Simulation summary

surface reaction AlBr2_ads → AlBr_ads + Br_ads on single-crystal Mo(321) by harmonic transition-state theory on r²SCAN+rVV10//rev-vdW-DF2 (remark: the same calculation in rev-vdW-DF2 missed its lab check on barriers; no saddle, as the path falls straight to the products; a reactant or product has no intact minimum) => log10 of the backward rate constant in site⁻¹ s⁻¹ at 300 °C and unit coverages 4.9
α-quartz SiO2, Si-site B neighboring O-site C (B_Si–C_O), ground-state configuration in each charge state by DD-r²SCAN (remark: the supercell may bias an open shell's anisotropy; not checked against measurements) => formation energy sensitivity to equibiaxial tensile strain in the (001) plane for the defect with charge 0, ∂E_form/∂ε 146 meV/%, lowest slope of formation energy vs. tensile strain among defect orientations, uniaxial stress along [100], charge 0 25 meV/%, highest slope of formation energy vs. tensile strain among defect orientations, uniaxial stress along [100], charge 0 137 meV/%
hydroxylated monoclinic ZrO2(-111), with 4.5 bridging OH per nm², reaction O-H* + MoO2Cl2 → O-MoO2Cl* + HCl at a full inhibitor layer of aniline (bound by aniline + OH* → C6H6N* + H2O; 2.3 per nm²), 1.33 nm² cell, gas at 10 Pa by transition-state theory on r²SCAN+rVV10 (remark: not checked against measurements; from a constrained structure, not a true saddle; the products lie above the transition state; the separated products may be too high; with estimated vibrations) => log10 of the net rate per site in s⁻¹ at 250 °C, ignoring competing reactions -3.3, log10 of the net rate per site in s⁻¹ at 400 °C, ignoring competing reactions 0.4, log10 of the net rate per site in s⁻¹ at 550 °C, ignoring competing reactions 1.3
ordered InAs0.25P0.75 (P-43m), Na interstitial defect (Na_i), ordered alloy, elemental reference states for all atomic chemical potentials by rev-vdW-DF2 with HSE06 band edges (remark: a lower state may be missing; not checked against measurements) => midgap formation energy 0.03 eV, stable charge state q at midgap E_F 1 e